Simulation summary

Q: What does rev-vdW-DF2 give for adsorbed Pt(CH2CHCH2)(CH2CCH2) on Pt(111)?
A: The net Bader charge on the adsorbate is 0.19 e, the work function change on adsorption (one adsorbate per 1.29 nm²) is -1.22 eV and the highest harmonic wavenumber of the adsorbate is 3088 cm-1.

Task: estimate the r2SCAN+rVV10 result for Hf(NEtMe)4 adsorbed on α-cristobalite SiO2(101) with 4.9 single silanols per nm² (molecular adsorption, coverage 0.61 nm⁻²) (remark: at best metastable, as a reacted form is lower in r2SCAN+rVV10).
Answer: net Bader charge on the adsorbate 0.13 e and vacuum level shift on adsorption -0.51 eV

Q: What does r2SCAN+rVV10 give for CHF3 adsorbed on Cl-terminated Ge(100)-(2×1) with one Cl per dimer atom (molecular adsorption, coverage 0.78 nm⁻²)?
A: The net Bader charge on the adsorbate is -0.02 e and the vacuum level shift on adsorption is 0.38 eV.

Task: estimate the r2SCAN+rVV10 result for SiMe3Cl adsorbed on chlorinated monoclinic HfO2(-111), with 2.3 terminal Cl and 6.9 bridging Cl per nm² (molecular adsorption, coverage 0.76 nm⁻²).
Answer: net Bader charge on the adsorbate 0.01 e and vacuum level shift on adsorption -0.41 eV